| formula | case | theory | remark | result |
|---|---|---|---|---|
| a free-standing (011) film of 8 cation layers cut from monoclinic (P21/c) ZrO2 | 2×1 cell, bare | LDA on r2SCAN+rVV10 geometries | not checked against measurements | surface formation energy (mean of both faces) 1.69 J/m²; total energy relative to the bulk m-phase (P21/c) 500.0 meV per cation; absolute vacuum-level difference between the two surfaces 0.00 eV |
| unsupported 7-cation-layer HfO₂ (110) slab cleaved from the tetragonal P42/nmc phase | clean slab with symmetry constraints, indexed to a 3.6 × 3.6 × 5.2 Å bulk cell | one-shot HSE06 on r2SCAN+rVV10 orbitals and geometries | not checked against measurements; keeps its phase only while its symmetry is held | surface formation energy (mean of both faces) 1.80 J/m²; total energy relative to the bulk m-phase (P21/c) 573.0 meV per cation |
| unsupported 16-cation-layer Hf₀.₅Zr₀.₅O₂ (100) slab cleaved from the tetragonal P42/nmc phase | indexed with a = 3.6 Å, b = 3.6 Å, c = 5.2 Å, alternating Hf/Zr layers, no adsorbates | LDA on r2SCAN+rVV10 geometries | not checked against measurements | surface formation energy (mean of both faces) 1.56 J/m²; total energy relative to the bulk m-phase (P21/c) 310.3 meV per cation; energy of the uncleaved crystal above the bulk monoclinic phase (space group P21/c) 84.5 meV per cation; absolute vacuum-level difference between the two surfaces 0.00 eV |